First-principles data

crystal, case, method, remark, "segregation energy from the sixth to the fourth atomic layer, negative if favourable [eV]"
clean In-adatom InN(0001)-(2×2) surface, "neutral P atom on N's site, 1.30 nm² supercell", HSE06-D3(BJ)//r2SCAN+rVV10, r2SCAN+rVV10 missed its lab check; includes a rearrangement of the surface, -0.17